First-principles data

With r²SCAN+rVV10, we obtain for the ligand transfer F* + HBr → Br* + HF, which hands Br to a top Li atom (originally bonded to 5 F) on (100) LiF (1.18 nm² supercell) (remark: the saddle may be that of another motion) a TS Bader partial charge on the reacting Li atom of 0.91 e, a TS Bader partial charge on the reacting F atom of -0.80 e, a TS Bader partial charge on the reacting H atom of 0.66 e and a TS Bader partial charge on the reacting Br atom of -0.77 e.